DFT results

Crystal & Symmetry & Functional & ρ_calc [g/cc] & ΔE vs. competing phases [meV per atom] & Cohesive energy [eV atom⁻¹] \\
\hline
BaSiP₂ & I4̄2d & r2SCAN meta-GGA & 3.82 & 40 & 4.21 \\